Simulation summary

With r2SCAN, we obtain for CsRbHfCl2I4 [Cm, No. 8] (remark: doubtful) a CBM effective mass of 1.56 m₀. Calculations on Sr2AgAuCu2Si4 [C222] with HSE06 yield a longitudinal sound speed in the polycrystalline material of 4.893 km/s, a speed of sound (shear waves, polycrystal) of 2.825 km/s and a Debye temperature from elastic constants of 351.0 K. With PET-OMat-S (machine-learned potential), we obtain for Sc2ZrAl6 [P6/mmm] an elastic stiffness c44 of 73.56 GPa, a Poisson's ratio ν_H in the Hill approximation of 0.216, a longitudinal sound speed in the polycrystalline material of 7.133 km/s, a speed of sound (shear waves, polycrystal) of 4.291 km/s and a Debye temperature from elastic constants of 536.3 K. With HSE06, we obtain for NaCuHgGeSSe3 [P1, No. 1] a calculated bandgap of 1.04 eV. Calculations on PbSiO4 [I-4, No. 82] with HSE12 yield a calculated bandgap of 4.12 eV. With rVV10, we obtain for Nb4Se3S5 [Cm, No. 8] an average volume per atom of 21.0 Å³ per atom. With MACE-MPA-0 (machine-learned potential), we obtain for HfTaW2Si2 [Fmm2, No. 42] a formation energy of -0.44 eV per atom. Calculations on HfSi2O6 [Cm, No. 8] (at the lattice parameters of HfTi2O6) with PBEsol (remark: without LO-TO splitting) yield an ω_max(Γ) of 720 cm⁻¹. Calculations on Na4GaI5 [I4/m] with MACE-MPA-0 (machine-learned potential) yield a bulk elastic modulus of 16 GPa. Calculations on Sc3InO [Pm-3m] with HSE06 (remark: doubtful: it includes the strain energy of another functional's geometry) yield a formation energy of -1.53 eV per atom. Calculations on WIr5Al4 [P4/mmm, No. 123] with HSE06 yield a D(E) averaged from about 0.2 eV below to about 0.2 eV above E_F of 0.105 states/eV per atom. With vdW-DF3-opt2, we obtain for Ga7Sb5As2 [R3m, No. 160] (at 2 GPa) a calculated bandgap of 0.00 eV. Calculations on MnSTe [F-43m] (on the lattice of ReSTe) with HISS yield a calculated lowest direct bandgap of 0.585 eV. Calculations on CsBrF2 [Pnnm, No. 58] with PBEsol yield a calculated bandgap of 3.42 eV. With MS2, we obtain for Pb3CdS2Se2 [R3m, No. 160] (ε = -4.5% along [11-20], all other strain components zero) a calculated bandgap of 0.36 eV. Calculations on CsPbBr2Cl [Cmc21] with PBEsol yield an average volume per atom of 35.6 Å³ per atom. With r2SCAN+SOC, we obtain for Sr2Sc3InO8 [Cm, No. 8] (biaxial ε_∥ = +1.5%, (100) plane) an average volume per atom of 13.0 Å³ per atom. Calculations on W2RuPt [P4/mmm, No. 123] with LDA yield a D(E) averaged from about 0.2 eV below to about 0.2 eV above E_F of 0.504 states/eV per atom, a ⟨v_F⟩ of 6.263 10⁵ m/s, a G_VRH of 190.2 GPa, an isotropic Young's modulus in the Voigt–Reuss–Hill (VRH) scheme of 483.4 GPa, an elastic stiffness c11 of 500.8 GPa and an elastic stiffness c12 of 313.2 GPa. With LDA, we obtain for YBiO2I2 [P4mm, No. 99] a bulk elastic modulus of 38 GPa. Calculations on tetragonal PbTiO3 [P4mm, No. 99] (uniaxially strained by +1% along [100]) with GW (G0W0 from PBEsol) yield a calculated lowest direct bandgap of 3.818 eV. With CAM-B3LYP+SOC, we obtain for LiAgLuBiTe4 [P2/m] (remark: doubtful: it includes the strain energy of another functional's geometry) an excess enthalpy over a mechanical mixture of P2/m Li2LuBiTe4 and P2/m Ag2LuBiTe4 of -5.790 meV/atom. Calculations on CsRb2Ir3S6 [Cm, No. 8] with PBEsol yield a static dielectric constant κ of 11.2. Calculations on CdPb2I6 [C2/m, No. 12] with MS0 yield a harmonic mean of the directional hole effective masses of 0.797 m₀. Calculations on β-Al2TiO5 [Cmcm, No. 63] (uniaxially strained by -1% along [001]) with PBEsol yield a static dielectric constant κ of 13.6. Calculations on CsPS3 [Immm] with HSE06 yield an a-axis length of 7.327 Å, a b lattice parameter of 9.354 Å, a c lattice constant of 9.667 Å, a crystallographic density D_x of 2.607 g/cm³ and an average distance from each atom to its closest neighbor of 2.352 Å. Calculations on BeHgZnTe3 [Imm2, No. 44] with PET-OMat-S (machine-learned potential) yield a lowest zone-centre optic mode frequency (negative when imaginary) of 31.91 cm⁻¹. With PBEsol, we obtain for Y2InN [R-3m, No. 166] a bulk elastic modulus of 90 GPa. With r2SCAN, we obtain for Cs2Mg3SiAs4 [C222, No. 21] an average volume per atom of 28.6 Å³ per atom. With PBEsol, we obtain for KLiHgTe2 [I-4m2, No. 119] an average volume per atom of 30.0 Å³ per atom. With r2SCAN, we obtain for Co2NiAl [P4/mmm] (-3% uniaxial strain along [110]) a lowest zone-centre optic mode frequency (negative when imaginary) of 183.5 cm⁻¹. Calculations on Cd3Zn2STe4 [R3m, No. 160] with HSE06 yield a calculated bandgap of 1.23 eV. Calculations on Ti2FeIr2NiAl2 [P-4m2, No. 115] with PBEsol yield an elastic stiffness c33 of 294.1 GPa, an elastic stiffness c44 of 127.3 GPa, a Poisson's ratio ν_H in the Hill approximation of 0.316, a longitudinal sound speed in the polycrystalline material of 5.814 km/s, a speed of sound (shear waves, polycrystal) of 3.015 km/s and a Debye temperature from elastic constants of 425.5 K.